Computed values

According to r²SCAN+rVV10 with HSE06 band edges, a Ru interstitial (Ruᵢ) in InSb-I (remark: a lower state may be missing; a further charge may be stable; a charge may not be stable; the guest may have taken a host atom's site; this method missed its lab check) has a highest stable charge of 2 e.
At the r²SCAN with HSE06 band edges level, In on Zr's site in HfZrO4 in Cmmm (remark: this method missed its lab check) shows a highest stable charge of 1 e.
According to HSE06 hybrid DFT, Sr on B's site in cubic BAs in F-43m (remark: not checked against measurements) has a highest stable charge of 1 e and a lowest stable charge of -1 e.
At the HSE06 hybrid DFT level, a Ni interstitial (Niᵢ) in rhombohedral perovskite LaAlO₃ (remark: a lower state may be missing; a further charge may be stable; this method missed its lab check) shows a highest stable charge of 2 e and a lowest stable charge of 0.00 e.